Calculated properties

Task: estimate the GGA-PBEsol result for rhombohedral indium gallium oxide InGa3O6 (space group R3) (+2% (0001) biaxial strain).
Answer: reciprocal of the direction-averaged inverse hole effective mass 1.820 m_e, total energy per atom referenced to zero strain 9.920 meV atom⁻¹ and ⟨σ∥⟩ (tension positive) 7.821 GPa